HSE06 ΔSCF on r²SCAN+rVV10 geometries predicts that a C atom (in C6H16HfN2O; bonded to 3 H and C; one of 2 alike) of the adsorbed product of the step O-Hf(NEtMe)3* + O → O-HfO(NEtMe)2* + NEtMe (earlier: Hf(NEtMe)4 binds at O-H and loses NEtMe as HNEtMe) on (101) face of alpha-cristobalite SiO2 carrying 4.9 hydroxyls per square nanometre as single silanols (at a coverage of 0.61/nm²) (remark: not checked against measurements; the product may have lower forms) has a C 1s core-level shift (CLS) relative to the C atom with 3 H and one C as nearest neighbors in the free Hf(NEtMe)4 molecule of 0.18 eV.